{"formula": "rhombohedral Cs2K2HgSb2(11-20) surface", "sg": "R-3m", "case": "film thickness 6.1 Å", "xc": "HSE06", "EA [eV]": 1.47}